When ZrTeFI (space group R3m) is calculated with HISS, the computed direct band gap is 1.680 eV and the directionally averaged hole effective mass (harmonic mean) is 0.717 m_e.
We ran sX-LDA on BaSc2Te4O12 (space group P-1) (-3.6% strain applied along the [100] axis) and found that its computed direct band gap is 4.601 eV and its median energy of optical excitations is 8.496 eV.
We ran HSE06 on MgLi2SiSe4 (space group I-42m) and found that its computed direct band gap is 3.487 eV and its directionally averaged hole effective mass (harmonic mean) is 1.160 m_e.
We ran LDA on Sr3Al2O6 (strontium aluminum oxide) (space group I4/mmm) (under biaxial strain of +2.4% in the (100) plane) and found that its computed direct band gap is 2.077 eV. In experiments on unstrained Sr3Al2O6 (Pa-3), the band gap is 6.3 eV.
We ran PBEsol0 on GaSeBr7 (space group Pc) (-1% strain applied along the [100] axis) and found that its computed direct band gap is 3.867 eV.
We ran HSE06 on CeNiSi (cerium nickel silicide) (space group P6_3/mmc) and found that its computed direct band gap is 0.535 eV.
We ran TASK on Ba2ZnWO6 (space group Fm-3m) and found that its computed direct band gap is 3.992 eV.
When Ba2CdUO6 (barium cadmium uranium oxide) (space group Fm-3m) is calculated with PBEsol, the computed direct band gap is 1.806 eV.